First-principles data

1. substitutional tin (Sn_Zn) with additional hydrogen near the a-Al2O3/a-InGaZn4O7 heterointerface, a-InGaZn4O7 side of interface 1, d = 2.3 Å: r²SCAN (remark: one site in one model; shallow levels aren't counted) equilibrium charge state over the entire bandgap of amorphous InGaZn4O7 3 e